DFT results

DFT-r2SCAN run on Nb5C2N3 (space group P-6m2), neutral N vacancy (site 2 of 2), 40-atom cell finished: N(E) within ~0.4 eV of EF = 0.385 states/eV per atom
vdW-DF run on Au, Co at a substitutional site (Co_Au), 1 out of 27 finished: N(E) within ~0.4 eV of EF = 0.422 states/eV per atom, spin polarization near the Fermi level = -23.02 %, net μ_spin per cell = 2.012 μ_B, largest atomic spin magnetic moment = 1.916 μ_B
rev-vdW-DF2 run on C3Ta2V (space group I4/mmm) finished: N(E) within ~0.4 eV of EF = 0.415 states/eV per atom
DFT-r2SCAN run on C2HfSi2Zr3 (space group Pm) finished: N(E) within ~0.4 eV of EF = 0.273 states/eV per atom